Task: estimate the PET-OMAD-S (machine-learned potential) result for rhombohedral ordered ZnS$_{0.75}$Te$_{0.25}$ (R3m, No. 160).
Answer: V/N 21.3 Å³ per atom

Q: What does PET-MAD-S 1.6 (machine-learned potential) give for tetragonal Zr$_2$Cu$_2$GeSiP$_2$ (P$\bar{4}$m2, No. 115)?
A: The formation energy per atom is -0.78 eV/atom.